DFT results

| Formula | Symmetry | System | Functional | Remark | Result |
|---|---|---|---|---|---|
| Co₂Cu | P-3m1 | point defect Fe_Co (site 1 of 4), x_Fe = 4.17% | DFT (PBEsol) | - | density of states within about 0.4 eV of the Fermi level 0.901 states/eV per atom; spin polarisation near the Fermi level -52.75 %; net spin moment of the cell 38.29 μB; largest spin moment on one atom 2.484 μB |
| ZrSnO4 | P-3m1 | P substituting for O (next to 3 Sn), 1 in 16 | PBE+D3(BJ) | - | lattice constant a 3.269 Å; lattice constant c 9.649 Å; mean distance from the doped site to its 3 nearest neighbours 2.579 Å; change in volume per atom 7.081 % |
| TiSnS₄ | Imma | (1 1 0) face, film thickness 10.0 Å | DFT (PBEsol) | - | calculated band gap 0.84 eV |
| fluorite-type cobalt disilicide | Fm-3m | point defect Au_Co, 1 of 8 replaced | DFT (PBE) | doubtful: it includes the strain energy of another functional's geometry | substitution energy 1.96 eV |